| Formula | System | Method | Remark | Isotropic ²⁷Al hyperfine coupling a [MHz] | Axial ²⁷Al hyperfine coupling b (A∥ = a + 2b) [MHz] |
|---|---|---|---|---|---|
| 2H-aluminum nitride | vacancy–Li complex (V_N–Li_Al), charge +2, spin 1/2, about Cs symmetry, nucleus: Al with 4 N at 1.89 to 1.90 Å, 2.87 Å from the atom with the most spin | DD-PBE0 on HSE06 geometries | the isotropic part lacks core polarization | 8.23 | 0.43 |
| sapphire (aluminum oxide) | Cr incorporated on the Al sublattice, charge +1, spin 1, about C1 symmetry, nucleus: Al with 6 O at 1.85 to 1.96 Å, 3.27 Å from the atom with the most spin | r2SCAN on HSE06 geometries | the isotropic part lacks core polarization | 5.62 | 0.88 |